Simulation summary

compound; system; functional; remark; result
hydroxylated α-Al2O3(0001) surface with 15.3 bridging OH groups per nm²; "C atom (in a molecule with no bond to the surface; bonded to O and 2 C; one of 2 alike) of intact adsorbed acetylacetone (enol), adsorbed at a surface density of 0.73 × 10¹⁴ per cm²"; r2SCAN on r2SCAN+rVV10 geometries; less sure, as electrons probably drifted into a level that the hole pulls down; "Bader charge of C (with the core hole, counting its charge) -0.31 e; adsorbate's gain of Bader electrons with the core hole (which overstates the charge transfer) 0.19"
zincblende Si0.5Ge0.5; interstitial Fe, chemically ordered alloy, defect charge +1, spin state S = 3/2, approximate point group C3v; DD-PBE0 on HSE06 geometries; -; "net spin on all the Fe atoms 2.56 electrons; net spin on all the Ge atoms 0.15 electrons; net spin on all the Si atoms 0.28 electrons"